formula  space group  system  theory  remark  result
Mn2GeI6  #162  isolated sheet, 1-layer-thick film  r²SCAN  not the ground state  calculated band gap Eg 2.6 eV
Ti-Ir compound TiIr8  #139  -  OFR2  doubtful: it includes the strain energy of another functional's geometry  ΔHf -0.3 eV atom⁻¹
D024 ZrPt3  P63/mmc  (0001) surface, 20.8 Å film  SG4  -  density of states within about 0.2 eV of the Fermi energy 0.345 states/eV per atom
MgScGa  P31m  neutral Ga vacancy (next to 6 Mg and 3 Sc), 27-atom cell, from the pure elements  r²SCAN  -  formation enthalpy 2.0 eV
YAgSnTe3 (yttrium silver tin telluride)  #11  neutral tellurium vacancy defect (next to 2 Sn and 3 Y), periodic cell with 24 atoms  TPSSh  -  calculated width of the largest electronic gap close to EF 0.856 eV; calculated electronic gap between occupied and empty levels 0.856 eV
Sr-Rh-Ag compound Sr4RhAg  #15  (010) surface plane, 14.4 Å thick film  r²SCAN+D3(BJ)-ATM  -  surface energy 0.5 J/m2
PbSnSeTe  #166  sulfur on the tellurium site (next to 6 Sn), 1-in-8 replacement  N12-SX  doubtful: the cells may differ in a second way, such as a distortion that only some of them made, so their differences needn't come from the stated change  calculated width of the largest electronic gap close to EF 0.617 eV; calculated electronic gap between occupied and empty levels 0.617 eV
MnSn  P6/mmm  (10-10) surface, 7.7 Å film  HISS  -  density of states within about 0.2 eV of the Fermi energy 0.372 states/eV per atom; spin polarisation in the vicinity of the Fermi level -17.27 %; maximum atom-resolved spin moment 4.316 μ_B